ordered Si$_{0.5}$Ge$_{0.5}$Cl$_2$ (space group Pmn2$_1$), +1% biaxial strain in the (100) plane / HISS / computed smallest direct gap: 3.283 eV
Ba$_2$SiAl (space group R3m) / PET-OMAD-S (machine-learned potential) (remark: without LO-TO splitting) / highest zone-center phonon: 402 cm-1
Al$_2$S$_2$IBr (space group Cm) / rVV10 / formation energy: -1.19 eV/atom
CuPtF$_6$ (space group R-3), +2% uniaxial strain along [0001] / rVV10 / computed band gap: 0.00 eV